Computed values

crystal & symmetry & functional & heat of formation [eV atom⁻¹] \\
\hline
Ag$_{2}$SiSeS$_{2}$ & Imm2, No. 44 & r2SCAN+rVV10 & -0.38 \\